{"compound": "Cd2MgSe2Te", "space_group": "P3m1, #156", "method": "DFT (PBEsol)", "lowest optical phonon at the zone centre (negative if imaginary) [cm⁻¹]": 30.65, "mean lattice thermal conductivity at 300 K [W/(m K)]": 5.231, "lattice thermal conductivity across the c axis at 300 K [W/(m K)]": 5.584, "lattice thermal conductivity along the c axis at 300 K [W/(m K)]": 4.525, "mean lattice thermal conductivity at 300 K with a single isotope of each element [W/(m K)]": 5.346}
{"compound": "GaGeLa", "space_group": "P6/mmm, #191", "method": "DFT (PBEsol)", "bulk modulus [GPa]": 73}